According to DFT (PBEsol), NiAs-type NiBi has a density ρ of 11.78 g/cm³, a nearest-neighbor distance averaged over all atoms of 2.642 Å, an a of 4.105 Å, a cell parameter along the c axis of 5.169 Å and a mean distance between the bismuth site and the 6 closest atoms of 2.700 Å. When it is measured, a = 4.07, c = 5.33 Å (anti-NiAs type, 298 K).

According to DFT-LDA, half-Heusler TiCoSb has a volume of 16.0 Å³ per atom.

According to DFT (PBE), Ag3Sb [P-3m1, #164] has a density of states within about 0.2 eV of the Fermi energy of 0.310 states/eV per atom.

At the DFT (PBE) level, NaSbN2 [R-3m, #166] shows a me* of 0.19 m_e.